Simulation summary

Compound	Symmetry	System	Method	Remark	P's donor level below the conduction-band bottom [eV]	Defect's deepest level, from the nearer band edge [eV]
Sr4Be4Ge19	I-43m	P on Ge's site	a hydrogen-like model (on r2SCAN's band mass)	a hydrogen-like estimate	0.00	0.00